ωB97M-V/SMD//B3LYP-D4 with 12 explicit outer waters predicts that the aqueous equilibrium [Ni(NH3)(H2O)5]²⁺ + NH3 ⇌ [Ni(NH3)2(H2O)4]²⁺ + H2O (remark: this method missed its lab check; the method's mean absolute error on like measurements is 1.8 log units) has a lg K for complex formation at 25 °C of 5.1 and a ΔG° of reaction at 25 °C of -29.1 kJ mol⁻¹. ωB97M-V/SMD//B3LYP-D4 with 12 explicit outer waters predicts that the aqueous equilibrium [Mg(H2O)6]²⁺ + C3H2O4²⁻ ⇌ [Mg(C3H2O4)(H2O)4] + 2 H2O (ligand, in any protonation state: malonate) (remark: this method missed its lab check; the method's mean absolute error on like measurements is 1.8 log units) has a lg K for complex formation at 25 °C of 3.7 and a ΔG° of reaction at 25 °C of -21.3 kJ mol⁻¹. LC-ωPBE-D3(BJ)/SMD//B3LYP-D4 with no outer waters gives the reaction [Co(H2O)6]³⁺ + C3H2O4²⁻ ⇌ [Co(C3H2O4)(H2O)4]⁺ + 2 H2O in aqueous solution (ligand, in any protonation state: malonate) (remark: the same calculation in ωB97M-V/SMD missed its lab check; the method's mean absolute error on like measurements is 8.8 log units) a lg K for complex formation at 25 °C of 31.5. ωB97M-V/C-PCM//B3LYP-D4 with no outer waters gives the aqueous complexation reaction [In(H2O)6]³⁺ + C6H5O⁻ = [In(C6H5O)(H2O)5]²⁺ + H2O (ligand, in any protonation state: phenolate) (remark: the same calculation in ωB97M-V/SMD missed its lab check) a lg K for complex formation at 25 °C of 22.4. r²SCAN-D4/SMD//B3LYP-D4 with no outer waters predicts that the aqueous equilibrium [Sc(H2O)7]³⁺ + NH3 ⇌ [Sc(NH3)(H2O)7]³⁺ (remark: the same calculation in ωB97M-V/SMD missed its lab check; the method's mean absolute error on like measurements is 8.8 log units) has a lg K for complex formation at 25 °C of 2.2. r²SCAN-D4/SMD//B3LYP-D4 with 12 explicit outer waters gives the conversion of aqueous [Ru(H2O)6]²⁺ to [Ru(C6H4N3)(H2O)5]⁺ by uptake of C6H4N3⁻ and loss of H2O (ligand, in any protonation state: benzotriazole) (remark: the same calculation in ωB97M-V/SMD missed its lab check; the method's mean absolute error on like measurements is 1.9 log units; a structure keeps a stray imaginary mode) a lg K for complex formation at 25 °C of 17.3. ωB97M-V/SMD//B3LYP-D4 with 12 explicit outer waters predicts that the aqueous equilibrium [Cu(C3H4N2)(H2O)4]²⁺ + C3H4N2 ⇌ [Cu(C3H4N2)2(H2O)3]²⁺ + H2O (ligand, in any protonation state: imidazole) (remark: this method missed its lab check; the method's mean absolute error on like measurements is 1.8 log units) has a lg K for complex formation at 25 °C of 4.9 and a ΔG° of reaction at 25 °C of -28.2 kJ mol⁻¹. ωB97M-V/SMD//B3LYP-D4 with no outer waters predicts that the aqueous equilibrium [Ru(H2O)6]³⁺ + C10H8N2 ⇌ [Ru(C10H8N2)(H2O)4]³⁺ + 2 H2O (ligand, in any protonation state: 2,2′-bipyridine) (remark: this method missed its lab check; the method's mean absolute error on like measurements is 8.1 log units) has a lg K for complex formation at 25 °C of 25.7 and a ΔG° of reaction at 25 °C of -146.7 kJ mol⁻¹.